{"formula": "tetragonal zirconium dioxide", "case": "(1 0 0) surface, 3.6 Å film", "xc": "r²SCAN+rVV10", "VBM depth below vacuum [eV]": 6.44}
{"formula": "hexagonal zinc telluride", "sg": "P63mc, #186", "case": "(10-10) surface, 11.1 Å film", "xc": "HSE06@PBE", "VBM depth below vacuum [eV]": 5.62, "experimental value": "ZnTe (F-43m): ionisation energy 5.79 eV"}